Calculated properties

- zinc blende GaAs (F-43m), sulfur substituting for arsenic ($\mathrm{S_{As}}$), charge +1, atom: As with 4 Ga at 2.44 to 2.47 Å, 4.0 Å from the defect: PBEsol ΔSCF on r2SCAN geometries (remark: such values missed their lab check; one k-point can split like atoms by about 0.3 eV) As 3d binding energy shift with respect to the pristine bulk 0.26 eV